Computed values

compound; case; theory; remark; result
a bilayer of HfSSe (S-Hf-Se from the bottom) in AbC AbC stacking; sites lettered from the bottom, anions in capitals; DFT-LDA; not checked against measurements; "interlayer spacing d (between the facing atomic planes) 2.837 Å; out-of-plane potential difference (top minus bottom, in vacuum) -63.8 mV; rigid-layer shear mode frequency 17.4 1/cm; layer-breathing phonon frequency with the layers treated as rigid 33.1 1/cm"
bilayer ZnCl2 in the CdI2 structure, parallel, AbC BcA stacked; sites lettered from the bottom, anions in capitals; r2SCAN+rVV10; -; "interlayer spacing d (between the facing atomic planes) 3.097 Å; layer-breathing phonon frequency with the layers treated as rigid 37.2 1/cm"
monolayer CdCl2 on monolayer HfSe2 (parallel, AbC AbC stacking); sites lettered from the bottom, anions in capitals, strained to a common lattice; optB86b-vdW; "not checked against measurements; sensitive to the choice of valence shells"; interlayer spacing d (between the facing atomic planes) 3.044 Å
bilayer of WSiGeN4 (N-Ge-N-W-N-Si-N from the bottom) on WSi2N4 in AbBcBbA BaAcAaB stacking; sites lettered from the bottom, anions in capitals, strained to a common lattice; DFT-LDA; not checked against measurements; "interlayer spacing d (between the facing atomic planes) 2.801 Å; out-of-plane potential difference (top minus bottom, in vacuum) 617.6 mV; rigid-layer shear mode frequency 20.5 1/cm; layer-breathing phonon frequency with the layers treated as rigid 26.4 1/cm"
bilayer of WSiGeN4 (N-Ge-N-W-N-Si-N from the bottom) on MoSi2N4 in AbBcBbA BaAcAaB stacking; sites lettered from the bottom, anions in capitals, strained to a common lattice; DFT-LDA; not checked against measurements; "interlayer spacing d (between the facing atomic planes) 2.802 Å; out-of-plane potential difference (top minus bottom, in vacuum) 623.3 mV; rigid-layer shear mode frequency 22.5 1/cm; layer-breathing phonon frequency with the layers treated as rigid 29.2 1/cm"
bilayer of α-In2Se3-type Al2Se3 (fourfold side down) on α-In2Se3-type Al2Se3 (fourfold side up) in AcBbA BaAcB stacking; sites lettered from the bottom, anions in capitals; DFT-LDA; not checked against measurements; "interlayer spacing d (between the facing atomic planes) 3.226 Å; rigid-layer shear mode frequency 12.6 1/cm; layer-breathing phonon frequency with the layers treated as rigid 25.5 1/cm"
parallel bilayer of Bi2SeTe2 in AbCaB AbCaB stacking; sites lettered from the bottom, anions in capitals; r2SCAN+rVV10; -; "interlayer spacing d (between the facing atomic planes) 3.280 Å; rigid-layer shear mode frequency 8.5 1/cm; layer-breathing phonon frequency with the layers treated as rigid 17.4 1/cm"
an antiparallel bilayer of H-WTe2 on HfS2 in AbC AcA stacking; sites lettered from the bottom, anions in capitals, strained to a common lattice; rev-vdW-DF2; "not checked against measurements; rough, as the gap is nearly or fully closed; sensitive to the choice of valence shells"; interlayer spacing d (between the facing atomic planes) 3.157 Å
2L In2S3 (α-In2Se3 type, fourfold sides inward, AcBbA BcCaB); under a vertical pressure of 1 GPa, sites lettered from the bottom, anions in capitals; optB86b-vdW; "not checked against measurements; a layer's own planes slip at some shifts, so it may keep its form only by symmetry"; "interlayer spacing d (between the facing atomic planes) 2.789 Å; out-of-plane potential difference (top minus bottom, in vacuum) 13.0 mV; rigid-layer shear mode frequency 18.5 1/cm; layer-breathing phonon frequency with the layers treated as rigid 32.0 1/cm; V_top − V_bottom (mean electrostatic potential at each layer's atoms) 13.0 mV"
monolayer PtSSe on monolayer HfS2, S-Pt-Se from the bottom, in AbC AbC stacking; sites lettered from the bottom, anions in capitals, strained to a common lattice; r2SCAN+rVV10; not checked against measurements; "interlayer spacing d (between the facing atomic planes) 2.918 Å; out-of-plane potential difference (top minus bottom, in vacuum) 599.6 mV; rigid-layer shear mode frequency 18.3 1/cm; layer-breathing phonon frequency with the layers treated as rigid 29.0 1/cm; areal density of electrons transferred from the bottom to the top layer 4.36 ×10¹² cm⁻²"
antiparallel bilayer of H-WTe2 on PtS2 in AbC AcA stacking; sites lettered from the bottom, anions in capitals, strained to a common lattice; r2SCAN+rVV10; not checked against measurements; "interlayer spacing d (between the facing atomic planes) 3.154 Å; out-of-plane potential difference (top minus bottom, in vacuum) 415.2 mV; rigid-layer shear mode frequency 18.5 1/cm; layer-breathing phonon frequency with the layers treated as rigid 25.5 1/cm; areal density of electrons transferred from the bottom to the top layer -13.22 ×10¹² cm⁻²"
a bilayer of boron phosphide on MoSSe (Se-Mo-S from the bottom) in AbA Bc stacking; sites lettered from the bottom, anions in capitals, strained to a common lattice; r2SCAN+rVV10; not checked against measurements; "interlayer spacing d (between the facing atomic planes) 3.360 Å; out-of-plane potential difference (top minus bottom, in vacuum) -553.7 mV; rigid-layer shear mode frequency 27.5 1/cm; layer-breathing phonon frequency with the layers treated as rigid 56.5 1/cm; areal density of electrons transferred from the bottom to the top layer -7.87 ×10¹² cm⁻²"